[GGA-PBE] Si₂Sn in I4̄m2, As(Si) defect (next to 4 Si), 5% As: unit cell dimension a = 4.167 Å, unit-cell edge length c = 17.55 Å, avg. dopant–NN distance (4 neighbors) = 2.535 Å, lattice volume change on a per-atom basis = 0.890 %
[rev-vdW-DF2] boron phosphide in Fmm2, sheet, 5 layers: valence band maximum below the vacuum level = 5.35 eV